First-principles data

Cu$_{3}$AuCa$_{2}$ [No. 8] / r2SCAN / electrical resistivity at 300 K 10 uOhm cm
ZnCuNiY [No. 160] / r2SCAN / electrical resistivity at 300 K 15 uOhm cm
hcp cadmium [No. 194], at a pressure of 3 GPa / PBEsol / electrical resistivity at 300 K 6 uOhm cm; vs measured: Cd (P63/mmc) at ambient pressure: resistivity = 7.6 μΩ cm (293 K)
Ba3Y [Fm-3m] / r2SCAN / electrical resistivity at 300 K 62 uOhm cm
NiCuScY [No. 216] / PBEsol / electrical resistivity at 300 K 26 uOhm cm
SnPdNi$_{2}$ [No. 63] / r2SCAN / electrical resistivity at 300 K 12 uOhm cm
Hf4C3O [Cmmm] / r2SCAN / electrical resistivity at 300 K 15 uOhm cm
Zr$_{3}$HfCN$_{3}$ [No. 25] / PBEsol / electrical resistivity at 300 K 14 uOhm cm
Al$_{5}$Ni$_{2}$IrRu$_{2}$ [No. 99] / r2SCAN / electrical resistivity at 300 K 10 uOhm cm
PtAg [No. 129], SL with (m, n) = (4, 4) / PBEsol / electrical resistivity at 300 K 11 uOhm cm
Mo2C [P-31m] / r2SCAN / electrical resistivity at 300 K 49 uOhm cm; vs measured: Mo2C (phase not stated): resistivity = 71 μΩ cm
W2RuPt [Cmmm] / r2SCAN / electrical resistivity at 300 K 10 uOhm cm
AlMgZr$_{2}$ [No. 65] / r2SCAN / electrical resistivity at 300 K 29 uOhm cm
Cu$_{2}$Sr [No. 141] / PBEsol / electrical resistivity at 300 K 12 uOhm cm
MgZnAg2 [Fm-3m] / PBEsol / electrical resistivity at 300 K 5 uOhm cm
Rh$_{2}$BaGeP [No. 107] / PBEsol / electrical resistivity at 300 K 34 uOhm cm
AlNbTiC [No. 186] / r2SCAN / electrical resistivity at 300 K 19 uOhm cm; vs measured: AlNbTiC (P63/mmc): resistivity = 78 μΩ cm (300 K)
In$_{2}$ZnTi [No. 123] / PBEsol / electrical resistivity at 300 K 10 uOhm cm
Zn$_{2}$Al$_{4}$Ca$_{3}$ [No. 189] / r2SCAN / electrical resistivity at 300 K 24 uOhm cm
LaMg$_{2}$Ca [No. 225] / PBEsol / electrical resistivity at 300 K 40 uOhm cm
AuV$_{3}$ [No. 65] / PBEsol / electrical resistivity at 300 K 40 uOhm cm
AgRuZrMg [No. 99], cell parameters taken from MgZrRuRh / PBEsol / electrical resistivity at 300 K 22 uOhm cm
Pt$_{2}$LaMg$_{2}$ [No. 139] / PBEsol / electrical resistivity at 300 K 14 uOhm cm
NbV$_{3}$Hf$_{2}$N$_{6}$ [No. 187] / r2SCAN / electrical resistivity at 300 K 45 uOhm cm
InZnHf [No. 194] / PBEsol / electrical resistivity at 300 K 27 uOhm cm
Mg2Pt3Zn3 [Amm2] / r2SCAN / electrical resistivity at 300 K 7 uOhm cm
RhCa$_{2}$N$_{2}$ [No. 139] / PBEsol / electrical resistivity at 300 K 38 uOhm cm
AlNbTa [No. 107] / PBEsol / electrical resistivity at 300 K 51 uOhm cm
cubic zirconium nitride, +3% [111] uniaxial strain / r2SCAN / electrical resistivity at 300 K 16 uOhm cm; vs measured: unstrained ZrN (cubic, Fm-3m): resistivity = 21.1 μΩ cm
ZnIr$_{3}$ [No. 139] / r2SCAN / electrical resistivity at 300 K 9 uOhm cm
CaYRh2 [Fm-3m], on the lattice of CaYPt2 / r2SCAN / electrical resistivity at 300 K 4 uOhm cm
Mo$_{3}$V$_{4}$Zr [No. 123] / PBEsol / electrical resistivity at 300 K 26 uOhm cm